Simulation summary

Calculations on the reaction O-AlEt2* + H2O → O-AlEt(OH)* + C2H6 (co-reactant's ligand exchange; following O-H* + AlEt3 → O-AlEt2* + C2H6; the grafted Al is bonded to one O and one OH of the surface) on α-cristobalite SiO2(101) with 4.9 single silanols per nm² (1.63 nm² cell) with transition-state theory on RPBE//r2SCAN+rVV10 (remark: r2SCAN+rVV10 missed its lab check on barriers) yield a log10 of the number of barrier crossings per second per free site from the gas at 1 Torr, 200 °C of 1.2, a log10 of the number of barrier crossings per second per free site from the gas at 1 Torr, 300 °C of 1.2, a log10 of the number of barrier crossings per second per free site from the gas at 1 Torr, 400 °C of 1.2, a log10 of the rate constant in s⁻¹ from the adsorbed state at 100 °C of 4.4, a log10 of the rate constant in s⁻¹ from the adsorbed state at 200 °C of 6.1 and a log10 of the rate constant in s⁻¹ from the adsorbed state at 300 °C of 7.1.
Calculations on the aqueous half-reaction [RuF3(OH)(H2O)2] + e⁻ ⇌ [RuF3(OH)(H2O)2]⁻ with ωB97M-V/SMD//B3LYP-D4 with no outer waters and a literature proton hydration energy (remark: this method missed its lab check; the method's mean absolute error on like measurements is 0.49 V) yield an E°_red (vs. SHE) of 0.65 V.